unimolecular decomposition CFClBr⁻ → F⁻ + CClBr in vacuum / ωB97M-V//ωB97X-D3(BJ) (remark: not checked against measurements) / fragmentation energy at 0 K 3.07 eV
D022 Al3Ti(112) / 7 atomic planes of Ta-terminated rock-salt TaN(111) / D022 Al3Ti(112) junction, bottom/middle/top, surface cell ratio 3:10:3, ε_max = 1.5%, in-plane rotation of close-packed rows between adjacent crystals 28° (lower interface), 28° (upper interface), leads co-oriented / LAK + Landauer transport (remark: the same calculation in r2SCAN missed its lab check on sharp joins of pure metals; an idealized interface) / RA product 3.07 fΩ m² / mean electron reflection probability 61.2 % / Landauer conductance per unit area 0.1992 ×10¹⁵ S/m²
oxidative addition PtCl2(CO)(g) + NH3(g) → PtH(NH2)Cl2(CO)(g) / ωB97M-V//ωB97X-D3(BJ) / Eckart tunnelling correction κ for the highest-energy TS at 100 °C 1.5 / Eckart tunnelling correction κ for the highest-energy TS at 200 °C 1.3 / Eckart tunnelling correction κ for the highest-energy TS at 300 °C 1.2 / Eckart tunnelling correction κ for the highest-energy TS at 400 °C 1.1
entrance-channel complex of the gas-phase RhCl(PF3)2 + CH3 → Rh(PF3)2 + CH3Cl abstraction, multiplicity: doublet / r2SCAN-D4//ωB97X-D3(BJ) (remark: not checked against measurements) / enthalpy change from the free reactants at 298 K -94.2 kJ/mol
an O vacancy in amorphous Ga-Zn oxide (Ga:Zn = 1:1), 162-atom sample no. 5, Fermi level at the conduction band minimum, against ½O2 / HSE06 (relaxed in HSE06) (remark: a learned potential made the glass; not checked against measurements; corrected for the glass's own relaxation) / formation energy at the most stable site in charge state +2 3.38 eV / formation energy at the most stable site in charge state 0 2.94 eV
methylated a-SiO2 (SiOCH model) with 2.8 Si-CH3 and 1.4 OH per nm², reaction PH2(tBu) → C4H10P* + H* (by P-H scission, with the H going to the surface's O, opening one of the surface's Si-O bonds; PH2(tBu) = (tert-butyl)phosphine), 1.45 nm² supercell, gas pressure 10 Pa / transition-state theory on optB88-vdW//r2SCAN+rVV10 (remark: r2SCAN+rVV10 missed its lab check on sticking probabilities; one patch of a glass that a learned potential made; the slab may have a lower form; with estimated vibrations) / log10 of the forward rate constant from the adsorbed state (s⁻¹) at 250 °C -17.7
gas-phase dissociation B(allyl)Me2⁻ → BMe2⁻ + allyl / ωB97M-V//ωB97X-D3(BJ) (remark: not checked against measurements; the ion is at best metastable) / fragmentation energy at 0 K 3.06 eV
IrO2 adsorbed on Ir(211) / RPBE//rev-vdW-DF2 (remark: the same calculation in rev-vdW-DF2 missed its lab check) / adsorption energy E_ads (negative = bound) -3.99 eV / formation energy E_f with respect to solid iridium and gaseous H2O and H2 1.55 eV
Si28B24N54C8H10 model of amorphous SiBCN with 8 at.% hydrogen, reaction B-C + H2 → B-H + H-C of one molecule with one B-C bond, 3 typical bonds, averaged / r2SCAN+rVV10 (remark: barely checked against measurements; the glass is a bond-switching model; this glass's gap and easiest reactions may be those of defects; probably about 0.2 eV too low, to judge by coupled cluster on molecules) / saddle-point energy (isolated molecule + pristine glass taken as zero) 2.03 eV / Ea (from the molecule's lowest state next to the bond) 2.00 eV
GaN, arsenic–arsenic defect pair (As_N–As_N), charge-state-specific ground-state geometry / HSE06 (remark: not checked against measurements) / change in defect formation energy at -1.5% volumetric strain under hydrostatic deformation, charge state +1, Fermi level at the VBM 628 meV / change in defect formation energy at +1.5% volumetric strain under hydrostatic deformation, charge state +1, Fermi level at the VBM -612 meV / ΔE_form (-2% biaxial strain, (001) plane, q = +1, EF at VBM) 1148 meV / ΔE_form (+2% biaxial strain, (001) plane, q = +1, EF at VBM) -981 meV / strain-induced shift in formation energy for the lowest-energy defect orientation, uniaxial stress along [100], -1% strain, q = +1, EF = E_VBM 138 meV / strain-induced shift in formation energy for the lowest-energy defect orientation, uniaxial stress along [100], +1% strain, q = +1, EF = E_VBM -202 meV
perovskite SrTiO3/SrSnO3 (111) superlattice, alternating 1 and 1 cation planes, zero stress / HSE06 on r2SCAN+rVV10 geometries (remark: not checked against measurements) / ΔE vs. 0.5 SrTiO3 (perovskite) + 0.5 SrSnO3 (perovskite) 42.7 meV per formula unit
additional Rh atom in F-doped silica glass (SiOF) with 7% F, charge q = 0, average of all cells / r²SCAN (remark: the glass is a bond-switching model) / QTAIM charge of Rh at the start of migration 0.03 e / net magnetic moment (spin) before the hop 1 Bohr magnetons / distance from Rh to its nearest atom at the start of migration 1.99 angstrom / network deformation energy of the glass in the initial configuration of the diffusion hop 4.11 eV
one F atom replacing one O atom in amorphous In-Ga-Zn oxide (In:Ga:Zn atomic ratio 1:2:1), O site originally coordinated by two Ga (1.84, 1.93 Å), one In (2.10 Å) and one Zn (2.30 Å) / HISS (remark: a learned potential made the glass; not checked against measurements; one site in one model) / reaction energy for filling the oxygen vacancy with ½F2 (charge state 0 → +1, Fermi level at the CBM, negative if favorable) -3.57 eV / reaction energy for filling the oxygen vacancy with ½F2 (charge state +2 → +1, Fermi level at the CBM, negative if favorable) -5.06 eV
PtSi (space group Pnma), boron displaced off-center from the platinum lattice site / PBEsol (remark: the crystal distorts easily, so it may depend on the cell; a host atom left its site as it relaxed) / defect relaxation volume (192-site supercell) -0.8 Å3 / shortest defect–Si distance 1.99 angstrom / off-center displacement of the B defect atom 0.96 angstrom / Q_Bader(B), defect atom -1.68 e
antipolar Pbca-HfO2 with 9.38% of the host cations replaced by nickel and 4.69% of the oxygen sites left vacant to compensate, relaxed lattice parameters and positions (zero stress), one Hf29Ni3O61 SQS, no configurational averaging / PBEsol (remark: not checked against measurements; a structure wasn't relaxed in its final electronic state; an electronic state is unsure) / energy relative to the polar orthorhombic Pca2_1 phase -18.1 meV per formula unit
Ru(0001) (clean surface), HfI4 adsorbed on a full inhibitor layer of (dimethylamino)trimethylsilane (bound by SiMe3(NMe2) → SiC5H14N* + ½ H2; 1.9 per nm²), less one molecule per cell,, 1.57 nm² surface unit cell / optB88-vdW//r2SCAN+rVV10 (remark: not checked against measurements) / ΔE_ads for the molecularly adsorbed state (negative = stable) -4.28 eV
Au (space group Fm-3m), Co substituting for Au at an intrinsic stacking fault (ISF) on (111) / r²SCAN / QTAIM charge of Co in the site adjacent to the fault plane 0.64 e / distance between cobalt and its closest atom, for Co on the site nearest the fault plane 2.838 angstrom / net atomic charge of Co from Bader analysis, far from the fault 0.65 e / shortest bond length of Co in the bulk-like region away from the fault 2.861 angstrom / V_rel (far from the fault) -4.3 Å3
Ti in place of one Si atom 3.1 Å below the Si-terminated C54-TiSi2(111) surface, axes a < b < c / RPBE on rescaled rev-vdW-DF2 geometries (remark: the same calculation in rev-vdW-DF2 missed its lab check on pure metals; the clean surface is partly reconstructed) / ΔE_sub (Ti from Ti(s), Si to Si(s)) 0.31 eV / seg. energy (ref. like site at depth 4.4 Å, negative favors this site) -0.47 eV
Hacac/Mo(321), Hacac: acetylacetone (enol) / r2SCAN+rVV10//rev-vdW-DF2 (remark: the same calculation in rev-vdW-DF2 missed its lab check) / adsorption energy E_ads (negative = bound) -3.33 eV / formation energy referenced to gas-phase CH4, H2O and H2 2.70 eV
(111)-oriented TiN with O on every N site of the next growth layer and H attached to one of every three such O atoms, surface O atom (bonded to 3 Ti; accepting an H bond from N; 0.1 Å below the adsorbate-free surface's top heavy atom) beside reacted BuNH2 (turned into C4H12N (with H from the slab, with no bond to the surface)), adsorbed at an areal density of 1.08/nm² / r2SCAN on r2SCAN+rVV10 geometries (remark: an idealized termination; other products may be lower) / Bader charge on O in the ground state -1.28 e
gas-phase reaction Ga(OMe)3 + H2S → Ga(OMe)2(SH) + MeOH / ωB97M(2)//PBE0-D3(BJ) (remark: not checked against measurements; the reactants first form a complex; the barrier from the reactants' complex may be much higher) / apparent enthalpy barrier of the single step at 298 K, relative to infinitely separated reactants -18.0 kJ/mol
F at the Rh/TiN coincidence phase boundary with (111) planes facing each other and Ti-terminated TiN, most stable interstitial site, 1.00 nm² per solute atom, 16:13 coincidence of surface unit cells, 13.9° in-plane rotation, strain in TiN of -0.4% and -0.4% / r²SCAN (remark: not checked against measurements; an idealized interface, with no sites tried inside the TiN) / dopant or impurity segregation energy, bulk Rh substitutional site as zero (negative if trapped) -2.27 eV
Hf0.5Zr0.5O2, polar orthorhombic phase (Pca21), (101) layer biaxially strained by 0%, one Hf16Zr16O64 quasirandom cell, no configurational averaging / r2SCAN+rVV10 (remark: not checked against measurements) / lattice constant a 5.250 angstrom / lattice parameter b 5.040 angstrom / c-axis lattice parameter 5.063 angstrom
SiClN(C(CH3)(NCH3))(CH3)_ad → Me-amd_ad + SiCl_ad at the Si-terminated (011) surface of MnP-structured RhSi (b < a < c), Me-amd: N,N'-dimethylacetamidinate / RPBE//rev-vdW-DF2 (remark: not checked against measurements) / reaction energy at infinite separation of the adsorbed species 0.09 eV
a-InGaZnO4 (cooling rate 3 K/ps), O atom (bonded to 1 In, 2 Ga and 1 Zn at 1.83 to 2.27 Å), melt-quench model no. 1, without defects / r²SCAN (remark: such values missed their lab check; a learned potential made the glass) / ¹⁷O C_Q -2.69 MHz / quadrupolar asymmetry 0.28
gas-phase DEA channel CF3OCH3 + e⁻ → CF3OCH2⁻ (rearranged) + H, parent molecule: methyl trifluoromethyl ether / r2SCAN-D4//ωB97X-D3(BJ) (remark: not checked against measurements) / Eth (thermochemical, 0 K) 1.99 eV
carbon-doped oxide (SiCOH) with one CH3 for every three Si (amorphous Si30C10O55H30 model), reaction Si-O + HCl → Si-Cl + H-O of one molecule with one Si-O bond, at one 1.63 Å bond picked for a low product, with the attacked Si bonded to 3 O and 1 C, and the leaving O to 2 Si at an angle of 151° to the bond, in the product / r2SCAN+rVV10 (remark: the glass is a bond-switching model) / Si–O distance (attacked atom to leaving atom) 4.18 angstrom / internuclear distance r between the attacked silicon and the chlorine of the attacking molecule 2.07 angstrom / interatomic distance between the reacting molecule's Cl and the migrating H 2.36 angstrom / separation between the departing oxygen and the hydrogen being transferred 0.97 angstrom
Pb adatom on free-standing 1L 1H-MoS2 with a V_Mo + 3V_S defect complex of adjacent sites, cut from the upper face / r2SCAN+rVV10 (remark: not checked against measurements; leaving the opening costs more) / through-sheet diffusion barrier from above, starting at the landing site 1.61 eV / ΔE‡ for upward passage through the sheet, relative to the landing site on the lower face 1.77 eV
a shorted capacitor of polar (Pca21) Hf0.5Zr0.5O2 (001) between Mo(110) electrodes, 8 cation planes thick, ordered alloy, bcc Mo strained to fit the film, abrupt single-domain model, polarization counted from cubic fluorite, with 1/2 H added for each outermost cation at its top interface, polarized away from the top interface, planes counted from the interface that the polarization points away from / r2SCAN+rVV10 (remark: not checked against measurements) / Fermi-level density of states of cation layer 7 0.0084 per eV per cation / Fermi-level density of states of cation layer 8 0.16 per eV per cation
amorphous 1:1:2 indium-gallium-zinc oxide, O atom (bonded to 2 In and 2 Zn at 1.99 to 2.12 Å), melt-quench model no. 6, without defects / r2SCAN with semicore states (remark: such values missed their lab check; a learned potential made the glass) / ¹⁷O C_Q -1.16 MHz
oxygen vacancy in amorphous In–Zn–O (In:Zn = 1:5), site-averaged value / HISS + transition-state theory with r2SCAN prefactors (remark: a learned potential made the glass; not checked against measurements; only 5 of 24 sites gave a value; in r2SCAN it would probably ionise first at most sites; a larger cell would probably lower r2SCAN's barrier at most sites) / order of magnitude (log10) of the per-second rate of the vacancy's lowest-barrier move at 100 °C, charge state 0 -5.6 / order of magnitude (log10) of the per-second rate of the vacancy's lowest-barrier move at 250 °C, charge state 0 -0.1 / order of magnitude (log10) of the per-second rate of the vacancy's lowest-barrier move at 400 °C, charge state 0 3.0
second intermediate in the aqueous cleavage of the P-O bond of PO(OH)2-OPO(OH)2 (a cluster model of phosphosilicate glass) by HF with H3O⁺, 3 further explicit waters, etchant at 1 mol/L, its parts already together, associative path; at this point: adduct / ωB97M-V/SMD//B3LYP-D4 / Wiberg index of the scissile P–O bond to the leaving group 0.57 / IAO-derived charge of the phosphorus center 2.29 e / leaving O atom charge (IAO) -0.95 e / bond order (Wiberg) of the new P–F linkage 0.52